According to r2SCAN+rVV10, the (021) Mo₃Ga₃Si₂As surface (C2, monoclinic) has a surface energy per unit area of 2.04 J/m^2.
At the r²SCAN level, the (100) surface of MgSi2O5 (Ima2) shows a surface energy per unit area of 1.06 J/m^2.
At the r²SCAN level, the (0001) Zr₃HgC₂Sb₂ surface (R3̄m, rhombohedral) (alt. termination) shows a surface energy per unit area of 0.23 J/m^2.
According to r²SCAN, the (001) W₂Si surface (P4₂/mnm, tetragonal) has a surface energy per unit area of 2.32 J/m^2.
At the r²SCAN level, the (312) ZnBe₄Se₅ surface (I4̄, tetragonal) shows a surface energy per unit area of 0.52 J/m^2.
At the r2SCAN+rVV10 level, the (100) surface of Y5Ge4Se14 (P1) shows a surface energy per unit area of 0.62 J/m^2.
At the r2SCAN+rVV10 level, the (140) surface of Mo2SiS6 (Aem2) shows a surface energy per unit area of 0.68 J/m^2.
At the r²SCAN level, the (011̄2) Mn₂Co₃Ga surface (P3̄m1, trigonal) shows a surface energy per unit area of 2.22 J/m^2.
According to r²SCAN, the (10-11) surface of AlNbO3 (P-62m) (remark: may be polar) has a surface energy per unit area of 2.24 J/m^2.
At the r2SCAN+rVV10 level, the (0001) BeCO₃ surface (R3̄, rhombohedral) shows a surface energy per unit area of 0.46 J/m^2.
At the r²SCAN level, the (201) CaAlCrO₄ surface (Pnma, orthorhombic) shows a surface energy per unit area of 1.85 J/m^2.
At the r²SCAN level, the (110) BeGaSiBN₄ surface (I4̄, tetragonal) shows a surface energy per unit area of 2.35 J/m^2.
At the r2SCAN+D4 level, the (001) TaNi₅Te₂ surface (I4/mmm, tetragonal) (spin-paired calculation) shows a surface energy per unit area of 0.23 J/m^2.
According to r²SCAN, the (011) YSc₂₂MoSe₂₄S₂₄ surface (P1, triclinic) has a surface energy per unit area of 0.23 J/m^2.
According to r²SCAN, the (102) ScFeSi surface (Pnma, orthorhombic) has a surface energy per unit area of 1.90 J/m^2.
At the r²SCAN level, the (321) Ca₄Ga₆O₁₃ surface (I4̄3m, cubic) (remark: may be polar) shows a surface energy per unit area of 1.23 J/m^2.
According to r²SCAN, the (101) surface of TiMoN2 (Imm2) has a surface energy per unit area of 2.95 J/m^2.
According to r²SCAN, the (310) surface of Bi3GeVMoO12 (Cc) has a surface energy per unit area of 0.51 J/m^2.
According to r²SCAN, the (01-15) surface of Y2AgSiAs (R3m) has a surface energy per unit area of 0.97 J/m^2.
At the r²SCAN level, the (051) Sc₂Hf₃Ir₃Cu₂Sn₂Sb₃ surface (Imm2, orthorhombic) (remark: may be polar) shows a surface energy per unit area of 1.70 J/m^2.
At the r2SCAN+rVV10 level, the (010) (CO₂)(TeF₆)₂ surface (C2/m, monoclinic) shows a surface energy per unit area of 0.11 J/m^2.
At the r²SCAN level, the (100) surface of Ca4ScGa3O10 (P21/c) shows a surface energy per unit area of 1.30 J/m^2.
According to r²SCAN, the (101̄) Zr₁₉Te₂₀ surface (Pm, monoclinic) has a surface energy per unit area of 1.04 J/m^2.
At the r²SCAN level, the (103) CaPd₂As₂ surface (I4/mmm, tetragonal) shows a surface energy per unit area of 0.62 J/m^2.
At the r2SCAN+rVV10 level, the (111̄) NdAgCl₄ surface (P1̄, triclinic) shows a surface energy per unit area of 0.28 J/m^2.
At the r²SCAN level, the (112̄0) Ni₄Zn₂AlGe surface (R3̄m, rhombohedral) (spin-paired calculation) shows a surface energy per unit area of 1.44 J/m^2.
According to r2SCAN+rVV10, the (110) AgInS₂ surface (Pna2₁, orthorhombic) (remark: may be polar) has a surface energy per unit area of 0.58 J/m^2.
At the r²SCAN level, the (110) Pb₂AlTaO₆ surface (Fm3̄m, cubic) shows a surface energy per unit area of 1.06 J/m^2.
According to r2SCAN+rVV10, the (0001) surface of Cs3Sc8Zr4O8N8 (R-3m) has a surface energy per unit area of 0.40 J/m^2.
According to r²SCAN, the (0001) Sc₂HfN surface (P3m1, trigonal) has a surface energy per unit area of 1.33 J/m^2.
At the r2SCAN+rVV10 level, the (001) Sc₅Te₄Se₄ surface (C2/m, monoclinic) shows a surface energy per unit area of 0.27 J/m^2.
According to r2SCAN+rVV10, the (201) KPtGa₆ surface (P4/mmm, tetragonal) has a surface energy per unit area of 0.91 J/m^2.